Computed values

HSE06+D3 gives H [Pa3̄] (remark: doubtful: the pseudopotential, basis or grid may have caused an error) a calculated band gap of 10.83 eV. Experimentally, H2 (solid, P63/mmc) has a band gap of 15.0 eV (solid molecular hydrogen). DFT-PBEsol gives ordered Cs₀.₅Rb₀.₅LiSe [P4mm] a hole mass (harmonic mean over directions) of 0.875 m_e, a shear modulus (Hill average) of 12.72 GPa, a Young's modulus (Hill average) of 31.75 GPa, an elastic constant C11 of 43.41 GPa and an elastic constant C12 of 9.99 GPa. DFT-PBEsol predicts that Ti₄BN₃ [Pm3̄m] has a lowest optical phonon at the zone centre (negative if imaginary) of 274.1 cm⁻¹, an electron-phonon coupling constant λ of 0.557 and an electrons' mean free path at 300 K of 6.258 nm. DFT (r2SCAN) predicts that Zr₂TiCo₆Ge₃ [Immm] has a density of 8.372 g/cm³, a mean distance to the nearest neighbour of 2.532 Å, a lattice constant a of 4.207 Å, a lattice constant b of 5.973 Å, a lattice constant c of 12.66 Å and a mean distance from Ti to its 8 nearest neighbours of 2.519 Å.